Calculated properties

Formula	System	Method	Remark	Result
Cu(111) (clean surface)	reaction [C4H10N]* + HfCp(NMe2)3 → NMe2* + [C4H10N]Hf(C5H5)(NMe2)2 (HfCp(NMe2)3 = (cyclopentadienyl)tris(dimethylamido)hafnium) at a full inhibitor layer of butylamine (bound by BuNH2 → C4H10N* + ½ H2; 6.1 per nm²), 1.48 nm² supercell, gas pressure 10 Pa	transition-state theory on r2SCAN+rVV10	not checked against measurements; a surface atom is drawn up, over an unknown barrier; an inhibitor lifts off the surface, over an unknown barrier; from a constrained structure, not a true saddle; the final products' energy is unknown; with estimated vibrations	log10 of net reaction events per site per second at 150 °C, disregarding competing reactions -35.0; log10 of net reaction events per site per second at 250 °C, disregarding competing reactions -28.8; log10 of net reaction events per site per second at 350 °C, disregarding competing reactions -24.6
a-Si3N4 with 4.3 NH2/nm² and 4.3 NH/nm²	reaction Mo(CO)6 → MoC6O6(NH2)* (in which the surface's Si-N bond parts, with what it took from the surface in brackets) at a full inhibitor layer of hexafluoroacetylacetone (enol) (bound by Hhfac + NH2* → C5HO2F6* + NH3; 1.7 per nm²), less one molecule per cell,, 1.16 nm² supercell, gas pressure 10 Pa	transition-state theory on HSE06-D3(BJ)//r2SCAN+rVV10	not checked against measurements; its edge-sharing tetrahedra may be unusually reactive; one patch of a glass that a learned potential made; the slab has a lower form; with estimated vibrations	log10 of net reaction events per site per second at 150 °C, disregarding competing reactions -11.3; log10 of net reaction events per site per second at 250 °C, disregarding competing reactions -9.6; log10 of net reaction events per site per second at 350 °C, disregarding competing reactions -8.5
amorphous Al2O3 with 7.2 OH per nm²	reaction [C6H5N]H* + Hf(NMe2)4 → [C6H5N]Hf(NMe2)3* + HNMe2 (Hf(NMe2)4 = tetrakis(dimethylamido)hafnium) at a full inhibitor layer of aniline (bound by aniline + OH* → C6H6N* + H2O; 4.5 per nm²), 1.11 nm² cell, gas at 10 Pa	transition-state theory on optB88-vdW//r2SCAN+rVV10	not checked against measurements; from a constrained structure, not a true saddle; one patch of a glass that a learned potential made; the final products' energy is unknown; the slab has a lower form; with estimated vibrations	log10 of net reaction events per site per second at 150 °C, disregarding competing reactions -57.3; log10 of net reaction events per site per second at 250 °C, disregarding competing reactions -47.4; log10 of net reaction events per site per second at 350 °C, disregarding competing reactions -40.7
W(110) (clean surface)	reaction Hf(NMe2)4 → Hf(NMe2)3* + NMe2* (Hf(NMe2)4 = tetrakis(dimethylamido)hafnium) at a full inhibitor layer of ethanol (bound by EtOH → C2H5O* + ½ H2; 6.7 per nm²), 1.48 nm² supercell, gas pressure 10 Pa	transition-state theory on rev-vdW-DF2//r2SCAN+rVV10	not checked against measurements; a higher saddle may lie on the way; a product has no bond to the surface, and might desorb; the inhibitors move aside, over an unknown barrier; the product can fall back, so it assumes a further step that takes 1 s; with estimated vibrations	log10 of net reaction events per site per second at 150 °C, disregarding competing reactions -48.6; log10 of net reaction events per site per second at 250 °C, disregarding competing reactions -41.2; log10 of net reaction events per site per second at 350 °C, disregarding competing reactions -37.6
amorphous HfO2 surface with an OH density of 6.7 nm⁻²	reaction O-H* + Ru(tmm)(CO)3 → O-Ru(CO)3(tmm·H)* (Ru(tmm)(CO)3 = tricarbonyl(trimethylenemethane)ruthenium) at a full inhibitor layer of butylphosphonic acid (bound by BuPO3H2 + OH* → PC4H10O3* + H2O; 3.3 per nm²), 1.19 nm² supercell, gas pressure 10 Pa	transition-state theory on HSE06-D3(BJ)//r2SCAN+rVV10	not checked against measurements; a higher saddle may lie on the way; from a constrained structure, not a true saddle; one patch of a glass that a learned potential made; the product can fall back, so it assumes a further step that takes 1 s; with estimated vibrations	log10 of net reaction events per site per second at 150 °C, disregarding competing reactions -29.0; log10 of net reaction events per site per second at 250 °C, disregarding competing reactions -23.8; log10 of net reaction events per site per second at 350 °C, disregarding competing reactions -21.1
amorphous SiO2 surface with an OH density of 4.1 nm⁻²	reaction [C4H9O3P]H* + Mo(NtBu)2(NMe2)2 → [C4H9O3P]Mo(NtBu)2(NMe2)* + HNMe2 (Mo(NtBu)2(NMe2)2 = bis(tert-butylimido)bis(dimethylamido)molybdenum) at a full inhibitor layer of butylphosphonic acid (bound by BuPO3H2 + OH* → PC4H10O3* + H2O; 3.4 per nm²), less one molecule per cell,, 1.45 nm² supercell, gas pressure 10 Pa	transition-state theory on rev-vdW-DF2//r2SCAN+rVV10	not checked against measurements; a chelated product may be lower; a lower path may exist; from a constrained structure, not a true saddle; one patch of a glass that a learned potential made; the slab has a lower form; the top may be a constrained point on the way into the layer; with estimated vibrations	log10 of net reaction events per site per second at 150 °C, disregarding competing reactions -3.1; log10 of net reaction events per site per second at 250 °C, disregarding competing reactions -4.0; log10 of net reaction events per site per second at 350 °C, disregarding competing reactions -4.7
Ru(0001) (clean surface)	reaction SiMe2(tBu)(NMe2) → SiMe2(tBu)* + NMe2* (SiMe2(tBu)(NMe2) = (tert-butyl)(dimethylamino)dimethylsilane), 1.01 nm² supercell, gas pressure 10 Pa	transition-state theory on r2SCAN+rVV10	this method missed its lab check on sticking probabilities; a lower path may exist; crowded by its periodic images; with estimated vibrations	log10 of net reaction events per site per second at 150 °C, disregarding competing reactions -1.7; log10 of net reaction events per site per second at 250 °C, disregarding competing reactions -1.6; log10 of net reaction events per site per second at 350 °C, disregarding competing reactions -1.9; log10 of net reaction events per site per second at 450 °C, disregarding competing reactions -2.0
Pt(111) (clean surface)	reaction Hf(NMe2)4 → C8H23HfN4* + H* (by C-H scission; Hf(NMe2)4 = tetrakis(dimethylamido)hafnium) at a full inhibitor layer of acetylacetone (enol) (bound by Hacac → C5H7O2* + ½ H2; 2.4 per nm²), 1.67 nm² supercell, gas pressure 10 Pa	transition-state theory on optB88-vdW//r2SCAN+rVV10	not checked against measurements; assumes that the H is carried off; with estimated vibrations	log10 of net reaction events per site per second at 150 °C, disregarding competing reactions 0.1; log10 of net reaction events per site per second at 250 °C, disregarding competing reactions -1.1; log10 of net reaction events per site per second at 350 °C, disregarding competing reactions -1.8
bare Mo(110)	reaction SiMe3(NEt2) → C7H18NSi* + H* (by C-H scission; SiMe3(NEt2) = (diethylamino)trimethylsilane), 1.12 nm² cell, gas at 10 Pa	transition-state theory on rev-vdW-DF2//r2SCAN+rVV10	this method missed its lab check on sticking probabilities; assumes that the H is carried off	log10 of net reaction events per site per second at 150 °C, disregarding competing reactions 4.3; log10 of net reaction events per site per second at 250 °C, disregarding competing reactions 4.1; log10 of net reaction events per site per second at 350 °C, disregarding competing reactions 3.3; log10 of net reaction events per site per second at 450 °C, disregarding competing reactions 2.7
TiN (100), bare	reaction Ru(EtCp)2 → C14H17Ru* + H* (by C-H scission, on the surface's metal atoms; Ru(EtCp)2 = bis(ethylcyclopentadienyl)ruthenium) at a full inhibitor layer of butanethiol (bound by BuSH → C4H9S* + ½ H2; 5.6 per nm²), less one molecule per cell,, 1.78 nm² supercell, gas pressure 10 Pa	transition-state theory on r2SCAN+rVV10	not checked against measurements; from a constrained structure, not a true saddle; the final products' energy is unknown; the inhibitors move aside, over an unknown barrier; the reference layer relaxed to a lower form; with estimated vibrations	log10 of net reaction events per site per second at 150 °C, disregarding competing reactions -27.1; log10 of net reaction events per site per second at 250 °C, disregarding competing reactions -22.1; log10 of net reaction events per site per second at 350 °C, disregarding competing reactions -18.7
amorphous Ta2O5 surface with an OH density of 4.7 nm⁻²	reaction O-H* + Hf(NEtMe)4 → O-Hf(NEtMe)3* + HNEtMe (Hf(NEtMe)4 = tetrakis(ethylmethylamido)hafnium), 1.27 nm² supercell, gas pressure 10 Pa	transition-state theory on optB88-vdW//r2SCAN+rVV10	r2SCAN+rVV10 missed its lab check on sticking probabilities; an upper limit; crowded by its periodic images; no saddle was found; one patch of a glass that a learned potential made; the slab has a lower form	log10 of net reaction events per site per second at 150 °C, disregarding competing reactions 4.1; log10 of net reaction events per site per second at 250 °C, disregarding competing reactions 4.1; log10 of net reaction events per site per second at 350 °C, disregarding competing reactions 4.0; log10 of net reaction events per site per second at 450 °C, disregarding competing reactions 4.0
amorphous TiO2 surface with an OH density of 4.1 nm⁻²	reaction O-H* + HfCl4 → O-HfCl3* + HCl at a full inhibitor layer of 3-hexyne (bound by hexyne + H* → C6H11*; 2.7 per nm²), 1.46 nm² supercell, gas pressure 10 Pa	transition-state theory on optB88-vdW//r2SCAN+rVV10	not checked against measurements; a higher saddle may lie on the way; an unconfirmed saddle; one patch of a glass that a learned potential made; the rate leaves out the wait in a deeper state, so may be far too fast; the separated products may be too high; with estimated vibrations	log10 of net reaction events per site per second at 150 °C, disregarding competing reactions 1.0; log10 of net reaction events per site per second at 250 °C, disregarding competing reactions 3.7; log10 of net reaction events per site per second at 350 °C, disregarding competing reactions 4.1
Cu2O(100) with 5.6 bridging OH per nm² (a model of copper's native oxide), carrying the product of O-H* + Ru(PhEt)(Et-chd) → O-Ru(PhEt)(Et-chd·H)*	reaction Ru(PhEt)(Et-chd·H)* + H2 → Ru(Et-chd·H)(H2)* + PhEt, 1.43 nm² supercell, gas pressure 10 Pa	transition-state theory on optB88-vdW//r2SCAN+rVV10	not checked against measurements; a lower path may exist; from a constrained structure, not a true saddle; with estimated vibrations	log10 of net reaction events per site per second at 150 °C, disregarding competing reactions -5.5; log10 of net reaction events per site per second at 250 °C, disregarding competing reactions -3.7; log10 of net reaction events per site per second at 350 °C, disregarding competing reactions -2.5; log10 of net reaction events per site per second at 450 °C, disregarding competing reactions -1.6
Si(100)-(2×1), with one H on each dimer atom, carrying the product of Mo(CO)6 → Mo(CO)5* + CO	reaction Mo(CO)5* + H2 → Mo(CO)4(H2)* + CO, 1.18 nm² supercell, gas pressure 10 Pa	transition-state theory on rev-vdW-DF2//r2SCAN+rVV10	not checked against measurements; a lower path may exist; the ligand could probably leave far faster unaided	log10 of net reaction events per site per second at 150 °C, disregarding competing reactions -13.4; log10 of net reaction events per site per second at 250 °C, disregarding competing reactions -9.9; log10 of net reaction events per site per second at 350 °C, disregarding competing reactions -7.5; log10 of net reaction events per site per second at 450 °C, disregarding competing reactions -5.7